Simulation summary

formula & symmetry & case & functional & remark & result \\
\hline
Ba$_2$LaNbO$_6$ & I4/m & +0.8% uniaxial deformation along [100] & HSE06+BSE & doubtful & binding energy of the lowest zero-momentum exciton 0.617 eV; lowest bright exciton energy 4.272 eV; RI at 589 nm (incl. excitons) 2.233 \\
Sn$_3$HgS$_4$ & Cmmm & - & optB88-vdW & - & DOS within ~0.2 eV of E$_F$ 0.186 states/eV per atom \\
CsAgI$_2$ & P4/nmm & - & MS0 & - & electron effective mass 0.42 m_e \\
BaVNiSb$_2$ & I$\bar{4}$m2 & - & SevenNet-0 (machine-learned potential) & without LO-TO splitting & ω$_{max}$(Γ) 199 1/cm \\
B7P2Bi3Sb2 & R3m & at 7.5 GPa & Hartree-Fock & - & mean atomic volume 17 Å^3/atom \\
RuAl3 & P42/mnm & - & PET-OMAD-S (machine-learned potential) & - & mean atomic volume 17 Å^3/atom \\
HfTaN & Pmn2$_1$ & - & r²SCAN+SOC & - & DOS within ~0.2 eV of E$_F$ 0.209 states/eV per atom \\
Ba$_3$BeN$_2$O & P4/mmm & - & GGA-PBEsol & - & ΔH$_f$ -1.3 eV/atom \\
Ag$_6$Au$_2$Te$_3$Se & R3 & - & PET-OMat-S (machine-learned potential) & - & mean atomic volume 25 Å^3/atom \\
TaRuCo & P6$_3$/mmc & -3% uniaxial deformation along [0001] & GGA-PBEsol & without LO-TO splitting & ω$_{max}$(Γ) 302 1/cm \\
PdAgO$_2$ & Pmmm & ε$_{biax}$ = +2% in the (001) plane, all other strains zero & rev-vdW-DF2 & - & calculated electronic band gap 0.0 eV \\
KRbNa2ZrTe4 & P2 & - & DD-RSH-CAM & - & calculated electronic band gap 3.6 eV \\
Mg$_2$Zn$_2$S$_3$Se & P3m1 & +1% uniaxial deformation along [11$\bar{2}$0] & HSE12s & - & mean atomic volume 22 Å^3/atom \\
TiSi$_4$TaC$_6$ & P3m1 & ε$_{biax}$ = +1.2% in the (10$\bar{1}$0) plane & r²SCAN & - & strain energy per atom 4.683 meV atom⁻¹; average in-plane stress (tensile positive) 5.387 GPa \\
BaAg2AlS4 & I222 & - & PBEsol+D3(BJ) & doubtful: it includes the strain energy of another functional's geometry & ΔH$_f$ -1.0 eV/atom \\
post-perovskite CaPtO$_3$ & - & - & DFT-LDA & doubtful: it includes the strain energy of another functional's geometry & ΔH$_f$ -2.0 eV/atom \\